dried amorphous SiO2, with strained, exposed Si and 1.4 free OH per nm², C atom (bonded to 2 H, O and C; one of 4 alike) of intact adsorbed Si(OEt)4, coverage 0.69 per nm²
functional: PBEsol ΔSCF on r2SCAN+rVV10 geometries
remark: not checked against measurements; one small patch, and a learned potential made the glass; the surface is metastable, as it has a lower form; at best metastable, as a reacted form is lower
core-level C 1s binding-energy shift (relative to C bonded to 2 H, O and C in gaseous Si(OEt)4): 0.31 eV

bare (0001) surface of α-Al<sub>2</sub>O<sub>3</sub>, C atom (bonded to H and C, and to O of the surface) of intact adsorbed C2H2, surface coverage 0.73 nm⁻²
functional: PBEsol ΔSCF on r2SCAN+rVV10 geometries
remark: not checked against measurements
core-level C 1s binding-energy shift (relative to C bonded to H and C in gaseous C2H2): -0.79 eV